Computed values

- tetragonal CsK2MnS4 [No. 121]: HSE06 formation energy per atom -0.81 eV/atom
- orthorhombic RuCo4Ni3 [No. 25]: r2SCAN (remark: doubtful) formation energy per atom 0.07 eV/atom
- cubic lead scandium niobate [No. 225]: SevenNet-0 (machine-learned potential) formation energy per atom -2.27 eV/atom
- cubic BaSrHgGe [No. 216]: r²SCAN+rVV10 (remark: doubtful: it includes the strain energy of another functional's geometry) formation energy per atom -0.66 eV/atom
- tetragonal Lu8AsP3Sb4 [No. 139]: PBEsol formation energy per atom -1.18 eV/atom
- NbCo2Fe [P4/mmm]: HSE06 (remark: not the ground state; doubtful: it includes the strain energy of another functional's geometry) formation energy per atom -0.22 eV/atom
- orthorhombic Al6N3P2As [No. 25]: HSE06 (remark: doubtful: it includes the strain energy of another functional's geometry) formation energy per atom -0.50 eV/atom
- Sc2MnIr3 [P-3m1]: PBEsol formation energy per atom -0.67 eV/atom
- tetragonal Pb3Hf2S7 [No. 139]: LAK (remark: doubtful: it includes the strain energy of another functional's geometry) formation energy per atom -1.13 eV/atom
- triclinic C17H15NS4 [No. 1]: r²SCAN+D3(BJ) formation energy per atom 0.05 eV/atom
- monoclinic GdRhGa [No. 12]: r2SCAN (remark: doubtful: it includes the strain energy of another functional's geometry) formation energy per atom -0.80 eV/atom
- hexagonal ZnGa2HfO6 [No. 187]: rev-vdW-DF2 formation energy per atom -2.04 eV/atom
- orthorhombic Nb2In [No. 63]: HSE06 formation energy per atom -0.06 eV/atom
- cubic Laves phase lanthanum dialuminide: PBEsol formation energy per atom -0.51 eV/atom; vs expt.: formation enthalpy -36 kcal/mol (298 K)
- tetragonal Na2HI [No. 123]: MS0 formation energy per atom -0.69 eV/atom
- NiGe [P63/mmc]: HSE06 (remark: doubtful: it includes the strain energy of another functional's geometry) formation energy per atom -0.28 eV/atom
- InSnSb [Cm]: LDA (remark: doubtful: it includes the strain energy of another functional's geometry) formation energy per atom -0.01 eV/atom
- Zn3CuS4 [P-43m]: PBEsol formation energy per atom -0.62 eV/atom
- tetragonal Ni5Au [No. 123]: r2SCAN formation energy per atom 0.10 eV/atom
- rhombohedral KZrTe2 [No. 160]: HSE06 formation energy per atom -1.11 eV/atom
- monoclinic CuCdGaS3 [No. 9], P1 order with 71% unlike pairs: r2SCAN formation energy per atom -0.73 eV/atom
- triclinic AgGaCl3Br [No. 1]: PBEsol+D3(BJ) (remark: doubtful: it includes the strain energy of another functional's geometry) formation energy per atom -0.93 eV/atom
- tetragonal Ti6CoPd [No. 139]: PBEsol formation energy per atom -0.24 eV/atom
- cubic NiCo [No. 221]: RPA@PBEsol (remark: doubtful: it includes the strain energy of another functional's geometry) formation energy per atom 0.11 eV/atom